Na2HfO3 (C2/m), (10-1) surface; r²SCAN; ionisation energy: 5.19 eV
SrMg2O3 (Immm); r2SCAN0; mean atomic volume: 12.0 A^3/atom